Computed values

Calculations on ScTaO4 (scandium tantalate) (space group #65) with WC (remark: doubtful) yield an electron effective mass m* of 0.87 mₑ.
With RS-DDH, we obtain for CsKBi2O4 (space group #5) a calculated bandgap of 4.05 eV.